1. Sr2La2O2S3 (space group C2/m): r2SCAN meta-GGA mean first-shell distance ⟨R⟩ for the La site 2.171 Å
2. La4N2S2Se (space group C2/m): HSE06 hybrid DFT mean first-shell distance ⟨R⟩ for the La site 2.400 Å